Simulation summary

1. CuVO4 (space group P21/m): r²SCAN+U net spin moment 0.0 Bohr magnetons per atom
2. monoclinic K3HSe2O8 (tripotassium hydrogen diselenate) (space group C2/m, No. 12): r2SCAN ΔE_f -1.4 eV per atom
3. monoclinic SnGeSe3 (space group C2/m, No. 12): HSE06 calculated electronic band gap 0.8 eV
4. rutile germanium(IV) oxide (space group P4_2/mnm, No. 136): SCAN density ρ 6.20 g/cm^3; vs experimental value: density = 6.279 g/cm³ (rutile structure, 298 K)